Computed values

Task: estimate the HSE06@PBE result for KRbAs2F12 (P-1) (on the lattice of CsKAs2F12).
Answer: calculated VBM–CBM gap 7.7 eV

Q: What does r2SCAN+rVV10 give for an ultrathin sheet of SnTiS3Se?
A: The near-Fermi-level density of states (DOS, window half-width ≈ 0.2 eV) is 0.168 states/eV per atom.